Simulation summary

Formula & Symmetry & Theory & Remark & Formation energy per atom [eV per atom] & measured \\
\hline
Cu6Al5 & C2/c & PET-OMAD-S (machine-learned potential) & - & -0.12 & - \\
MoReS4 & P-3m1 & PBE+D3(BJ) & - & -0.71 & - \\
ordered LiGa0.5Al0.5O2 & Pc & PBE+D4 & - & -2.43 & - \\
anticotunnite sodium monosulfide & - & PBE+D4 & - & -1.08 & Na2S (Fm-3m): formation enthalpy -89.8 kcal/mol, or -1.3 eV/atom (291 K) \\
GeZrO4 & P-4m2 & DFT-PBEsol & - & -2.38 & - \\
Fe3Co3AsP2 & Pm & DFT (LDA) & doubtful: it includes the strain energy of another functional's geometry & -0.46 & - \\
SrGeTeS6 & P312 & DFT (LDA) & doubtful: it includes the strain energy of another functional's geometry & -0.49 & - \\
ScGaO3 (scandium gallium oxide) & Cm & r²SCAN+D3(BJ) & doubtful: it includes the strain energy of another functional's geometry & -2.91 & - \\
NaTl-type lithium aluminide & - & PET-OMAD-S (machine-learned potential) & - & -0.17 & formation enthalpy -0.249 eV/atom (298 K) \\
NbSi3C4 & P-4m2 & DFT-PBE & doubtful: it includes the strain energy of another functional's geometry & 0.01 & - \\
Ta6V3Co3C2 (tantalum vanadium cobalt carbide) & Imm2 & DFT-PBE & - & -0.40 & - \\
ordered Cd0.5Zn0.5SnO2 & P4mm & SevenNet-0+D3(BJ) (machine-learned potential) & - & -1.18 & - \\
ordered Hf0.25Zr0.75O2 & Pm & DFT-PBEsol & - & -3.53 & - \\
Sr3CuFe2O6 & P4/mmm & DFT-PBEsol & - & -1.93 & - \\
LuScMn2O6 & P-3m1 & LAK & doubtful: it includes the strain energy of another functional's geometry & -3.07 & - \\
TiZr2TaSi4 (titanium zirconium tantalum silicide) & Pmm2 & DFT-PBE & - & -0.45 & - \\
InGa3AlP5 & Imm2 & DFT-PBE & - & -0.42 & - \\
ordered Sn0.2Si0.3Ge0.5 & I-4m2 & MACE-MPA-0 (machine-learned potential) & - & 0.07 & - \\
ordered Ta0.25Nb0.75N & Cmmm & DFT-PBE & - & -0.97 & - \\
PbCdSe2 (lead cadmium selenide) & P3m1 & PET-OMat-S (machine-learned potential) & - & -0.49 & - \\
VTiSi2 (vanadium titanium silicide) & Cmmm & DFT-PBE & - & -0.41 & - \\
ordered In0.5Sc0.5N & P3m1 & MACE-MPA-0 (machine-learned potential) & - & -0.82 & - \\
In2AlSb3 & P3m1 & DFT (r2SCAN) & doubtful: it includes the strain energy of another functional's geometry & -0.23 & - \\
Fe2Ga2SiO8 & C2/m & PBE+U & - & -2.21 & - \\